Simulation summary

r²SCAN gives the (100) surface of MgLaIrGe2 in I-4m2 (8.3 Å film) a computed VBM–CBM gap of 0.00 eV. SevenNet-0 (machine-learned potential) predicts that Ga$_2$Ir$_2$MgNiZr$_3$ in Amm2, No. 38 has a Debye temperature from elastic constants of 197.7 K. r²SCAN predicts that the (100) surface of Sr4BiTe2Br in I4/mmm (6.6 Å film) has a surface energy of 0.33 J m-2. HSE06 predicts that a neutral missing Ti atom (site 2 of 3) in TeTi$_5$ in Cmmm, No. 65 (36-site supercell) has a density of states within about 0.4 eV of the Fermi energy of 0.803 states/eV per atom. HSE06 predicts that a (11-20)-oriented surface of ordered Mg$_{0.5}$Cd$_{0.25}$Zn$_{0.25}$Te in R3m, No. 160 (4.5 Å thick film) has an IP of 6.19 eV. r²SCAN gives NO$_5$V$_2$W in Cm, No. 8 (middle pair) a density of states within about 0.4 eV of the Fermi energy of 0.218 states/eV per atom, a spin polarisation in the vicinity of the Fermi level of 98.67 %, a cell spin magnetic moment of 6 μB and a largest on-site spin moment of 1.547 μB. TASK predicts that L12 InPt$_3$ has a density of states within about 0.4 eV of the Fermi energy of 0.634 states/eV per atom. HSE06 gives the (100) surface of Li3UO4 in I4/mmm (8.9 Å film) (remark: doubtful: it includes the strain energy of another functional's geometry) a surface energy of 0.69 J m-2. AM05 predicts that Ag substituting for Ca in Ca4Al6O13 in I-43m (1 in 8) has a cell spin magnetic moment of 1 μB and a largest on-site spin moment of 0.359 μB. HSE06 predicts that Al-site In in alumina (Al$_2$O$_3$) in Pbcn, No. 60 (1-in-16 replacement) has a computed width of the largest electronic gap close to E$_F$ of 6.698 eV and a computed electronic gap between occupied and empty levels of 6.698 eV. Experimentally, undoped Al2O3 (phase not stated) has a band gap of 9.0 eV (approximate). HSE06+D3(BJ) gives Sb-site Sn (site 2 of 5) in BiS$_2$Sb$_5$Te$_7$ in P1, No. 1 (1-in-10 replacement) a computed width of the largest electronic gap close to E$_F$ of 0.366 eV and a computed electronic gap between occupied and empty levels of 0.000 eV. r²SCAN predicts that Ga-site Al (site 4 of 8) in ordered GaAs$_{0.5}$Sb$_{0.5}$ in Cm, No. 8 (1-in-24 replacement) has a substitution energy of -0.09 eV.